Calculated properties

Task: estimate the r²SCAN+rVV10 result for pinacolborane adsorbed on pristine TiN(100) (1.16 nm² cell).
Answer: shortest distance from the molecule's B to the surface's N 1.54 Å, shortest distance from the molecule's O to the surface's Ti 2.16 Å, elongation of the molecule's most stretched B-O bond on adsorption 10 % and net Bader charge of the adsorbed molecule -0.05 e